Computed values

Compound, Symmetry, System, Functional, Remark, Result
Ru atom dissolved interstitially in amorphous CaMgSi2O6, -, "q = 0, ensemble mean over amorphous models, lowest-energy site in each", r²SCAN, not checked against measurements; a learned potential made the glass, E_sol (ref. bulk Ru) 3.91 eV; insertion energy relative to an isolated Ru atom -2.36 eV
Ni atom dissolved interstitially in amorphous La2O3, -, "q = +2, midgap Fermi level, mean over the most stable site in each supercell", HSE06 on r2SCAN geometries, not checked against measurements; a learned potential made the glass; the glass settled further in some cells, insertion energy relative to an isolated Ni atom -3.71 eV
hexagonal NbSi2, "P6_222, no. 180", "O trapped at a vacancy of Nb, O neighboring 3 Si, incl. Nb vacancy formation, μ_O from H2O with H2 as product, μ_Nb from pure Nb", r²SCAN, not checked against measurements, heat of solution without zero-point correction 4.47 eV; dissolution energy including zero-point vibrational energy 4.25 eV
W atom dissolved interstitially in amorphous SiO2, -, "q = 0, ensemble mean over amorphous models, lowest-energy site in each", r2SCAN+rVV10 on r2SCAN geometries, not checked against measurements; a learned potential made the glass, E_sol (ref. bulk W) 5.69 eV; insertion energy relative to an isolated W atom -2.67 eV
tetragonal TiAlN2, "I4_1/amd, no. 141", "P trapped at a vacancy of Ti, P with 3 NN N, one host atom moved: Al_Al → Al_Ti, incl. E_f of the vacancy, P relative to P2(g), removed Ti relative to pure Ti", r2SCAN+rVV10 on rescaled r2SCAN geometries, not checked against measurements, heat of solution without zero-point correction 5.27 eV; ZPE-corrected solution energy (ZPE from r2SCAN) 5.32 eV
V atom dissolved interstitially in amorphous Ru50Zr50, -, "relaxation started from the biggest holes in the network, averaged over sites", RPBE on r2SCAN geometries, not checked against measurements; a learned potential made the glass, E_sol (ref. bulk V) 0.22 eV
cubic ZrC, "Fm-3m, no. 225", rhenium replacing zirconium, r²SCAN, not checked against measurements, dissolution energy of Re with elemental bulk Re and Zr as reference states 3.23 eV
hexagonal MoC, "P-6m2, no. 187", iron replacing carbon, PBEsol on r2SCAN geometries, not checked against measurements, "heat of solution of iron (references: bulk Fe, diamond-phase carbon) 4.44 eV"
an extra Ir atom in amorphous Zn2SiO4, -, "charge +1, Fermi level at mid-gap, mean over cells' lowest sites", HSE06 on r2SCAN geometries, not checked against measurements; a learned potential made the glass, insertion energy relative to an isolated Ir atom -4.68 eV
orthorhombic Ni2Si, "Pnma, no. 62", "gallium replacing nickel, lowest-energy inequivalent site, rich limits bounded by the elemental phases or spontaneous vacancy formation, competing compounds not considered", optB86b-vdW on r2SCAN geometries, not checked against measurements, "solution energy of Ga under Ni-rich conditions, relative to bulk Ga 1.66 eV; solution energy of Ga under Si-rich conditions, relative to bulk Ga 0.86 eV"
Y2O3 in the amorphous state, -, "one triplet O2 molecule, energetically preferred site in one glass model, centered 1.37 Å from the nearest atom of the unperturbed network, closest approach O–O at 2.54 Å", r2SCAN on r2SCAN+rVV10 geometries, "not checked against measurements; a learned potential made the glass; bonds of the glass change; the search can miss sites where the gas takes an electron or reacts; counted from a lower form of the glass; the gas is partly an ion, which semilocal DFT favours; some of the gas's spin passes to the glass", "incorporation energy E_inc (free-gas reference, negative means bound) 0.42 eV"
orthorhombic TiSi, "Pnma, no. 62", interstitial tantalum atom, PBEsol on r2SCAN geometries, not checked against measurements; it pushes an atom of Ti off its site, solution energy of Ta relative to bulk Ta 5.40 eV
cubic V, "Im-3m, no. 229", "Cl trapped at a vacancy, Cl neighboring 10 V, incl. vacancy formation, μ_Cl from HCl with H2 as product", PBEsol on rescaled r2SCAN geometries, "not checked against measurements; run without spin, though r2SCAN would give the crystal moments", heat of solution without zero-point correction 1.69 eV; ZPE-corrected solution energy (ZPE from r2SCAN) 1.67 eV
NiSi2, Fm-3m, Al on Ni's site, RPBE on r2SCAN geometries, not checked against measurements, dissolution energy of Al with elemental bulk Al and Ni as reference states 2.60 eV
orthorhombic RhSi, "Pnma, no. 62", "sodium replacing silicon, rich limits from the elemental reference phases or the onset of spontaneous vacancy formation, neglecting secondary compound phases", optB86b-vdW on r2SCAN geometries, not checked against measurements, "solution energy of Na under Rh-rich conditions, relative to bulk Na 1.65 eV; solution energy of Na under Si-rich conditions, relative to bulk Na 3.22 eV"
hexagonal HfB2, "P6/mmm, no. 191", "N trapped at a vacancy of Hf, N neighboring 2 B, incl. Hf vacancy formation, μ_N from NH3 with H2 as product, μ_Hf from pure Hf", r2SCAN+rVV10 on rescaled r2SCAN geometries, not checked against measurements, heat of solution without zero-point correction 8.38 eV; ZPE-corrected solution energy (ZPE from r2SCAN) 7.96 eV
NbAl3, I4/mmm, "B trapped at a vacancy of Nb, B next to 4 Al and 1 Nb, including the vacancy's formation, B taken from B2H6 with release of H2, removed Nb referred to the pure element", RPBE on rescaled r2SCAN geometries, not checked against measurements; a site further from the vacancy may bind it more, heat of solution without zero-point correction 4.29 eV; ZPE-corrected solution energy (ZPE from r2SCAN) 3.95 eV
MoN, Pnma, Re on Mo's site, r²SCAN, "not checked against measurements; the perfect host can distort, which makes this less sure", dissolution energy of Re with elemental bulk Re and Mo as reference states 1.30 eV
IrSi, Pnma, "V on Si's site, rich limits set by the pure elements or spontaneous vacancies, ignoring other compounds", RPBE on r2SCAN geometries, not checked against measurements, "solution energy of V under Ir-rich conditions, relative to bulk V -0.09 eV; solution energy of V under Si-rich conditions, relative to bulk V 1.24 eV"
Ti atom dissolved interstitially in amorphous Si4O5N2, -, "q = 0, ensemble mean over amorphous models, lowest-energy site in each", r2SCAN+rVV10 on r2SCAN geometries, not checked against measurements; a learned potential made the glass, E_sol (ref. bulk Ti) 0.15 eV; insertion energy relative to an isolated Ti atom -4.73 eV
Ta4N3, I4/mmm, "interstitial Os, vacancy-ordered rock-salt structure", optB86b-vdW on r2SCAN geometries, not checked against measurements, solution energy of Os relative to bulk Os 6.78 eV
amorphous As2Se3, -, "one NH3 molecule, at one cell's lowest site, centred 2.97 Å from the nearest atom of the undisturbed glass, closest contact N to As 2.64 Å", PBE0-D3(BJ) on r2SCAN+rVV10 geometries, not checked against measurements; a learned potential made the glass, "incorporation energy E_inc (free-gas reference, negative means bound) -0.56 eV"
borosilicate glass with four B to 15 Si (modelled as Si30B8O72), -, "one HF molecule, at one cell's lowest site, centred 2.64 Å from the nearest atom of the undisturbed glass, closest contact H to O 1.69 Å", PBE0-D3(BJ) on r2SCAN+rVV10 geometries, not checked against measurements; the glass is a bond-switching model, "incorporation energy E_inc (free-gas reference, negative means bound) -0.45 eV"
P atom dissolved interstitially in amorphous W4N, -, "relaxation started from the biggest holes in the network, averaged over sites", PBEsol on r2SCAN geometries, not checked against measurements; a learned potential made the glass, E_sol (ref. bulk P) -0.97 eV